Computed values

tetragonal Ag2InO4 in I41/a / SG4 / volume per atom 11.9 Å3/atom
tetragonal LaYAgAl in P4mm / PBEsol / elastic constant C13 55.09 GPa / elastic constant C33 89.47 GPa / elastic constant C44 33.63 GPa / Drude plasma energy ħω_p averaged over directions 3.371 eV / ħω_p,ab 3.413 eV / c-axis Drude plasma frequency 3.284 eV
orthorhombic Cd2Mg2S3Se in Pmm2 / PET-OMat-S (machine-learned potential) (remark: without LO-TO splitting) / maximum zone-center phonon frequency (no LO-TO splitting) 357 cm^-1
hexagonal NaNbO2 in P63/mmc / PBEsol / computed E_gap 1.37 eV